Relaxed structures from a DFT study of S on Zn's site at the Zn core of the 30° Shockley partial in ZnS (F-43m)

They can include metastable forms and reference structures, such as a clean host or a free molecule. Learned potentials proposed many of the starting structures, and made any amorphous part.

The defect in the dipole's cell (S289Zn287), relaxed in r2SCAN:
576
Lattice="20.4859 -18.6917 0.9476 19.2474 18.6917 -1.1336 0 0 15.2456" pbc="T T T"
Zn 12.672 9.67 -0.459
Zn 25.899 9.768 -0.526
S 12.699 12.026 -0.458
S 25.897 12.074 -0.486
S 21.546 5.836 -0.364
Zn 17.104 6.578 -0.363
Zn 23.721 6.645 -0.425
S 17.101 8.919 -0.396
S 23.711 8.961 -0.44
Zn 19.299 9.711 -0.392
S 19.318 12.045 -0.373
Zn 14.916 12.795 -0.385
Zn 21.521 12.848 -0.401
Zn 21.596 3.511 -0.286
S 21.558 15.177 -0.336
Zn 17.19 15.935 -0.298
Zn 19.591 0.385 -0.099
Zn 12.989 0.326 -0.024
Zn 17.552 -2.732 0.09
Zn 24.185 -2.73 0.092
S 15.386 -3.525 0.167
S 28.789 -3.39 0.222
Zn 28.752 -5.792 0.309
S 13.263 -6.665 0.359
Zn 11.035 -2.734 0.391
Zn 31.082 -2.743 0.544
Zn 8.857 -5.839 0.556
S 35.454 -3.552 0.632
S 8.841 -3.545 0.641
Zn 4.522 -2.704 0.745
S 31.445 -0.469 0.801
S 37.805 -0.416 0.761
Zn 35.633 0.364 0.808
S 4.592 -0.371 0.851
Zn 2.433 0.415 0.917
Zn 9.139 0.308 0.962
S 35.75 2.701 0.986
Zn 4.838 3.522 1.094
Zn 31.49 3.517 1.117
S 9.325 2.677 1.22
S 31.405 5.819 1.186
Zn 7.123 6.6 1.253
S 29.086 0.687 1.428
S 29.118 2.854 1.398
S 11.559 5.762 1.414
Zn 27.003 6.695 1.359
S 27.008 8.992 1.372
Zn 24.813 12.872 1.431
Zn 11.571 3.372 1.463
S 18.237 5.82 1.549
S 24.838 5.865 1.483
Zn 13.764 6.54 1.494
Zn 20.424 6.611 1.54
S 13.779 8.899 1.455
S 20.412 8.94 1.513
Zn 15.984 9.678 1.506
Zn 22.603 9.743 1.472
S 16.013 12.024 1.521
S 22.612 12.065 1.497
Zn 18.221 12.816 1.537
S 16.113 2.703 1.606
S 22.717 2.724 1.633
Zn 18.292 3.485 1.631
Zn 24.86 3.555 1.558
S 18.27 15.154 1.602
Zn 20.483 15.963 1.58
S 20.71 -0.402 1.824
S 27.136 -0.247 1.78
Zn 16.305 0.37 1.816
Zn 22.862 0.403 1.797
S 14.163 -0.417 1.886
S 23.088 -15.939 2.027
S 18.681 -3.514 2.003
S 25.375 -3.432 2.028
Zn 20.859 -2.733 1.982
Zn 18.71 -15.177 2.062
S 18.764 -12.845 2.13
S 25.376 -12.82 2.118
Zn 20.973 -12.049 2.102
S 20.992 -9.71 2.12
Zn 23.198 -8.931 2.125
S 16.55 -6.633 2.148
S 23.199 -6.58 2.089
Zn 18.736 -5.842 2.089
Zn 25.402 -5.813 2.123
Zn 14.257 -2.734 2.069
Zn 27.593 -2.747 2.082
Zn 14.383 -12.079 2.215
S 27.623 -9.725 2.192
Zn 16.572 -8.955 2.167
S 29.854 -6.601 2.229
S 14.377 -9.767 2.251
Zn 29.839 -8.976 2.281
Zn 12.158 -5.874 2.271
S 12.124 -3.589 2.26
Zn 9.969 -8.939 2.395
S 9.954 -6.64 2.444
Zn 32.089 -5.901 2.397
S 32.141 -3.553 2.469
Zn 34.374 -2.777 2.547
S 5.583 -3.505 2.637
Zn 7.798 -2.693 2.567
S 7.838 -0.387 2.749
S 34.566 -0.438 2.728
Zn 32.407 0.356 2.73
Zn 38.897 0.392 2.678
S 1.334 -0.39 2.815
Zn 5.711 0.411 2.761
Zn 34.69 3.501 2.901
S 32.476 2.688 3.013
S 5.932 2.752 3
Zn 8.202 3.44 3.11
Zn 30.347 6.663 3.112
S 8.219 5.814 3.165
S 28.127 5.936 3.258
Zn 10.445 6.546 3.302
S 10.455 8.921 3.253
Zn 25.899 9.769 3.289
S 25.897 12.075 3.326
S 12.761 2.666 3.41
Zn 28.067 3.669 3.379
S 14.908 5.8 3.412
S 21.546 5.836 3.45
Zn 17.103 6.578 3.448
Zn 23.721 6.647 3.394
S 17.101 8.919 3.415
S 23.71 8.962 3.373
Zn 12.672 9.667 3.355
Zn 19.3 9.71 3.42
S 12.702 12.022 3.361
S 19.319 12.044 3.439
Zn 14.919 12.79 3.429
Zn 21.521 12.848 3.411
S 25.962 2.772 3.491
Zn 14.947 3.45 3.49
Zn 21.597 3.512 3.534
S 21.558 15.177 3.476
Zn 17.193 15.933 3.518
S 19.43 2.714 3.551
S 10.932 -0.544 3.697
S 17.436 -0.405 3.738
S 23.977 -0.396 3.731
Zn 19.593 0.386 3.719
Zn 12.989 0.326 3.787
Zn 26.079 0.474 3.774
Zn 22.002 -15.164 3.936
S 22.005 -3.499 3.898
Zn 17.553 -2.731 3.902
Zn 24.192 -2.731 3.928
S 19.785 -15.962 3.961
S 22.064 -12.823 4.004
Zn 17.674 -12.061 4.04
Zn 24.282 -12.049 4.022
S 24.305 -9.698 4.035
Zn 19.878 -8.945 4.026
S 19.862 -6.612 3.996
S 26.53 -6.573 4.04
Zn 22.057 -5.838 3.988
S 15.387 -3.524 3.978
S 28.764 -3.417 4.024
S 15.469 -12.868 4.108
S 17.678 -9.734 4.067
Zn 26.521 -8.942 4.087
Zn 15.437 -5.84 4.056
Zn 28.745 -5.818 4.114
Zn 13.286 -8.965 4.166
S 13.264 -6.664 4.168
Zn 11.035 -2.734 4.202
S 11.078 -9.729 4.284
Zn 8.857 -5.839 4.367
Zn 31.024 -2.78 4.355
S 35.459 -3.557 4.451
S 8.841 -3.544 4.451
Zn 4.522 -2.704 4.556
S 31.239 -0.42 4.64
S 37.809 -0.418 4.584
Zn 35.646 0.375 4.638
S 4.592 -0.371 4.663
Zn 2.434 0.414 4.729
Zn 9.139 0.308 4.773
S 35.75 2.708 4.8
Zn 4.838 3.522 4.905
Zn 31.477 3.586 4.928
Zn 29.285 0.603 4.993
S 9.324 2.677 5.03
S 31.446 5.88 4.998
Zn 7.122 6.599 5.063
S 29.263 2.85 5.174
S 11.559 5.762 5.225
Zn 27.011 6.698 5.187
S 27.011 8.995 5.186
Zn 24.814 12.872 5.244
Zn 11.57 3.373 5.273
S 24.841 5.874 5.301
Zn 13.764 6.54 5.306
S 13.779 8.898 5.268
S 20.412 8.94 5.324
Zn 15.985 9.677 5.319
Zn 22.604 9.744 5.285
S 16.015 12.022 5.335
S 22.613 12.066 5.309
Zn 18.223 12.815 5.349
S 16.113 2.704 5.417
Zn 18.291 3.486 5.444
Zn 24.853 3.567 5.395
S 18.237 5.821 5.361
Zn 20.423 6.612 5.354
S 18.274 15.152 5.416
Zn 20.486 15.963 5.392
S 22.715 2.724 5.453
S 20.715 -0.4 5.64
S 27.342 -0.367 5.6
Zn 16.305 0.371 5.628
Zn 22.867 0.402 5.631
S 14.163 -0.416 5.697
S 23.088 -15.939 5.838
S 18.686 -3.509 5.814
S 25.36 -3.478 5.844
Zn 20.865 -2.731 5.794
Zn 18.711 -15.175 5.873
S 18.761 -12.843 5.939
S 25.375 -12.821 5.928
Zn 20.971 -12.051 5.912
S 20.987 -9.714 5.931
Zn 23.193 -8.94 5.937
S 23.188 -6.594 5.9
Zn 18.742 -5.836 5.9
Zn 25.392 -5.837 5.938
Zn 14.258 -2.733 5.88
Zn 27.567 -2.74 5.892
Zn 14.411 -12.05 6.026
S 27.622 -9.726 6.001
Zn 16.584 -8.942 5.978
S 16.555 -6.623 5.959
S 29.852 -6.602 6.038
S 14.391 -9.742 6.062
Zn 29.839 -8.979 6.092
Zn 12.16 -5.873 6.081
S 12.124 -3.588 6.071
Zn 9.973 -8.938 6.205
Zn 32.084 -5.892 6.204
S 9.956 -6.639 6.254
S 32.125 -3.532 6.272
S 5.585 -3.505 6.448
Zn 34.367 -2.779 6.354
Zn 7.799 -2.693 6.378
S 34.506 -0.431 6.523
Zn 38.902 0.394 6.495
S 1.336 -0.39 6.629
S 7.84 -0.387 6.56
Zn 5.713 0.412 6.572
Zn 32.372 0.413 6.564
Zn 34.702 3.517 6.716
S 32.487 2.727 6.822
S 5.933 2.752 6.811
Zn 8.203 3.441 6.921
Zn 30.349 6.671 6.919
S 8.219 5.814 6.977
Zn 28.122 3.624 7.095
S 28.142 5.912 7.066
Zn 10.446 6.547 7.114
S 10.454 8.922 7.064
Zn 25.901 9.769 7.104
S 25.898 12.075 7.139
S 12.759 2.667 7.222
S 14.907 5.799 7.223
Zn 23.721 6.65 7.21
S 17.102 8.918 7.227
S 23.711 8.965 7.187
Zn 12.67 9.673 7.165
Zn 19.3 9.71 7.231
S 12.697 12.031 7.168
Zn 14.917 12.793 7.239
Zn 21.523 12.848 7.222
S 26.003 2.749 7.279
Zn 14.945 3.45 7.301
S 21.546 5.839 7.263
Zn 17.102 6.578 7.26
S 19.321 12.044 7.25
S 21.562 15.176 7.287
Zn 17.191 15.934 7.326
S 19.429 2.716 7.364
Zn 21.594 3.515 7.35
S 10.931 -0.544 7.509
S 17.436 -0.403 7.549
S 24.027 -0.397 7.532
Zn 19.593 0.388 7.531
Zn 26.16 0.443 7.495
Zn 12.988 0.327 7.598
Zn 22.003 -15.164 7.748
S 22.007 -3.498 7.711
Zn 17.555 -2.729 7.713
Zn 24.198 -2.736 7.734
S 19.786 -15.961 7.772
S 22.063 -12.824 7.815
Zn 24.281 -12.052 7.834
S 24.304 -9.703 7.846
Zn 19.882 -8.941 7.838
S 19.863 -6.609 7.808
Zn 22.058 -5.837 7.8
S 15.389 -3.521 7.79
S 28.754 -3.436 7.835
S 15.479 -12.854 7.922
Zn 17.683 -12.054 7.854
S 17.683 -9.728 7.879
Zn 26.52 -8.95 7.9
S 26.527 -6.586 7.854
Zn 15.439 -5.836 7.867
Zn 28.741 -5.826 7.928
Zn 13.288 -8.959 7.977
S 13.265 -6.658 7.98
Zn 11.036 -2.734 8.013
S 11.08 -9.721 8.097
Zn 8.859 -5.839 8.178
Zn 31 -2.78 8.169
S 35.454 -3.552 8.257
S 8.841 -3.544 8.263
Zn 4.525 -2.704 8.368
S 31.193 -0.406 8.449
S 37.786 -0.414 8.386
Zn 35.618 0.377 8.435
S 4.597 -0.372 8.474
Zn 2.441 0.415 8.539
Zn 9.139 0.309 8.585
S 35.752 2.708 8.612
Zn 4.84 3.521 8.717
Zn 31.474 3.594 8.744
S 9.324 2.678 8.842
S 31.447 5.888 8.81
Zn 29.264 0.618 8.943
Zn 7.123 6.597 8.876
S 29.258 2.864 8.987
S 11.558 5.763 9.038
Zn 27.022 6.682 8.985
S 27.013 8.984 8.995
Zn 11.57 3.373 9.086
S 24.849 5.86 9.104
Zn 13.763 6.54 9.117
S 13.778 8.899 9.077
S 20.411 8.943 9.136
Zn 15.985 9.677 9.129
Zn 22.602 9.747 9.096
S 16.016 12.023 9.142
S 22.613 12.068 9.122
Zn 24.815 12.873 9.056
S 16.11 2.704 9.228
Zn 24.879 3.547 9.18
S 18.235 5.823 9.173
Zn 20.421 6.614 9.164
Zn 18.224 12.815 9.159
S 18.276 15.152 9.221
Zn 20.487 15.963 9.201
S 22.729 2.722 9.255
Zn 18.287 3.488 9.254
S 20.727 -0.398 9.444
S 27.32 -0.386 9.425
Zn 16.302 0.372 9.438
Zn 22.888 0.398 9.42
S 14.161 -0.416 9.508
S 23.09 -15.939 9.649
S 18.687 -3.507 9.626
Zn 20.866 -2.729 9.604
Zn 18.714 -15.173 9.685
S 25.376 -12.822 9.74
Zn 20.973 -12.051 9.725
S 20.988 -9.714 9.743
Zn 23.194 -8.941 9.749
S 23.187 -6.596 9.712
Zn 18.743 -5.834 9.712
Zn 25.392 -5.841 9.75
S 25.359 -3.484 9.657
Zn 27.57 -2.753 9.708
Zn 14.257 -2.732 9.691
S 18.764 -12.842 9.753
Zn 14.411 -12.044 9.837
S 27.623 -9.73 9.815
Zn 16.585 -8.939 9.79
S 16.556 -6.62 9.771
S 14.392 -9.737 9.874
Zn 29.839 -8.98 9.905
S 29.851 -6.605 9.853
Zn 12.159 -5.872 9.893
S 12.124 -3.587 9.883
Zn 9.971 -8.937 10.018
Zn 32.081 -5.887 10.015
S 9.955 -6.638 10.067
S 32.119 -3.525 10.077
Zn 34.363 -2.777 10.163
Zn 7.8 -2.693 10.19
S 5.585 -3.504 10.261
S 34.491 -0.427 10.325
Zn 38.906 0.396 10.289
S 1.339 -0.39 10.433
S 7.84 -0.387 10.372
Zn 5.714 0.412 10.385
Zn 32.355 0.417 10.384
Zn 34.7 3.519 10.525
S 32.484 2.73 10.635
S 5.933 2.752 10.624
Zn 8.203 3.441 10.734
Zn 30.348 6.672 10.73
S 8.219 5.815 10.79
Zn 28.12 3.623 10.907
S 28.141 5.912 10.882
Zn 10.445 6.548 10.927
S 10.453 8.923 10.879
Zn 25.903 9.765 10.909
S 25.899 12.072 10.949
S 12.759 2.667 11.034
S 14.907 5.8 11.035
Zn 23.722 6.648 11.006
S 17.1 8.92 11.038
S 23.711 8.963 10.994
Zn 12.67 9.67 10.974
Zn 19.299 9.712 11.043
S 12.7 12.027 10.972
Zn 14.918 12.792 11.047
Zn 21.521 12.849 11.034
S 26.001 2.746 11.087
Zn 14.945 3.451 11.113
Zn 21.594 3.514 11.145
S 21.547 5.838 11.068
Zn 17.102 6.579 11.072
S 19.319 12.045 11.062
S 21.559 15.178 11.099
Zn 17.195 15.934 11.132
S 19.428 2.715 11.169
S 10.932 -0.545 11.322
S 24.014 -0.399 11.341
Zn 19.59 0.388 11.329
Zn 26.147 0.437 11.298
S 17.434 -0.404 11.356
Zn 12.989 0.327 11.411
S 22.005 -3.499 11.522
Zn 17.554 -2.73 11.523
Zn 24.196 -2.737 11.541
S 19.79 -15.96 11.582
Zn 22.006 -15.163 11.559
S 22.064 -12.824 11.627
Zn 24.282 -12.052 11.646
Zn 19.882 -8.942 11.65
S 19.863 -6.609 11.62
Zn 22.057 -5.838 11.611
S 15.388 -3.521 11.601
S 15.479 -12.853 11.733
Zn 17.683 -12.054 11.666
S 17.683 -9.728 11.691
S 24.304 -9.703 11.658
Zn 26.521 -8.95 11.712
S 26.528 -6.587 11.667
Zn 15.438 -5.836 11.679
Zn 28.742 -5.825 11.742
S 28.755 -3.438 11.655
Zn 13.288 -8.959 11.789
S 13.265 -6.658 11.792
Zn 11.036 -2.734 11.826
S 11.079 -9.72 11.91
Zn 8.859 -5.84 11.991
Zn 31.003 -2.777 11.985
S 35.46 -3.555 12.058
S 8.841 -3.545 12.076
Zn 4.523 -2.703 12.179
S 37.812 -0.416 12.182
Zn 35.653 0.382 12.215
S 4.593 -0.371 12.285
S 31.184 -0.407 12.268
Zn 9.139 0.308 12.397
Zn 2.435 0.415 12.35
S 35.756 2.712 12.417
Zn 4.839 3.522 12.529
Zn 31.47 3.591 12.558
S 31.443 5.884 12.622
S 9.324 2.677 12.655
Zn 7.123 6.6 12.688
S 29.254 2.853 12.81
S 11.559 5.763 12.849
Zn 27.014 6.689 12.789
S 27.011 8.988 12.806
Zn 29.27 0.602 12.876
Zn 11.57 3.373 12.897
S 24.842 5.87 12.909
Zn 13.764 6.541 12.929
S 13.778 8.9 12.888
S 20.411 8.94 12.947
Zn 15.984 9.679 12.941
Zn 22.604 9.743 12.905
S 22.612 12.065 12.932
Zn 24.814 12.872 12.865
S 16.112 2.704 13.039
Zn 24.854 3.561 12.964
S 18.237 5.821 12.983
Zn 20.423 6.611 12.973
S 16.013 12.025 12.955
Zn 18.221 12.817 12.971
S 18.271 15.154 13.035
Zn 20.483 15.964 13.014
S 22.713 2.724 13.057
Zn 18.291 3.486 13.064
S 20.704 -0.403 13.249
S 27.294 -0.389 13.232
Zn 16.305 0.371 13.249
Zn 22.854 0.4 13.209
S 14.162 -0.416 13.32
S 18.682 -3.51 13.437
Zn 20.861 -2.733 13.414
S 23.089 -15.939 13.461
Zn 18.716 -15.172 13.494
Zn 20.973 -12.051 13.537
S 23.187 -6.596 13.524
Zn 18.74 -5.837 13.523
S 25.357 -3.483 13.468
Zn 14.257 -2.733 13.503
Zn 27.568 -2.747 13.525
S 18.764 -12.841 13.565
S 25.376 -12.82 13.553
Zn 14.409 -12.048 13.649
S 20.987 -9.714 13.555
S 27.623 -9.725 13.629
Zn 16.583 -8.942 13.601
Zn 23.194 -8.941 13.56
S 16.554 -6.623 13.582
Zn 25.391 -5.839 13.56
S 14.39 -9.741 13.686
Zn 29.838 -8.974 13.719
S 29.852 -6.598 13.669
Zn 12.159 -5.874 13.706
S 12.124 -3.589 13.695
Zn 9.971 -8.94 13.831
Zn 32.088 -5.896 13.822
S 9.955 -6.64 13.88
S 32.139 -3.544 13.873
Zn 34.376 -2.776 13.968
Zn 7.798 -2.693 14.001
S 5.584 -3.505 14.072
S 34.577 -0.435 14.102
Zn 38.898 0.394 14.106
S 1.334 -0.389 14.247
S 7.839 -0.388 14.184
Zn 5.712 0.411 14.196
Zn 32.435 0.369 14.176
Zn 34.7 3.509 14.337
S 32.487 2.702 14.431
S 5.933 2.752 14.436
Zn 8.203 3.441 14.546
Zn 30.341 6.661 14.539
S 8.22 5.814 14.601
Zn 28.076 3.637 14.666
S 28.128 5.917 14.694
Zn 10.446 6.547 14.738
S 10.455 8.922 14.688
S 12.761 2.666 14.845
S 14.908 5.8 14.846
S 25.961 2.773 14.881
Zn 14.947 3.45 14.924
Zn 26.061 0.473 15.017
S 19.43 2.713 14.983
S 10.932 -0.544 15.133
S 23.959 -0.398 15.137
S 17.434 -0.406 15.171
S 22 -3.502 15.334
S 19.786 -15.961 15.394
Zn 22.003 -15.163 15.371
S 22.065 -12.822 15.439
S 19.861 -6.612 15.432
Zn 22.055 -5.84 15.422
S 15.472 -12.862 15.545
Zn 17.677 -12.059 15.479
Zn 24.283 -12.047 15.458
S 17.679 -9.733 15.503
S 24.308 -9.696 15.47
Zn 19.879 -8.944 15.462
Zn 26.524 -8.936 15.525
S 26.537 -6.567 15.48
Zn 15.436 -5.84 15.491
Zn 13.285 -8.966 15.601
S 11.077 -9.731 15.724
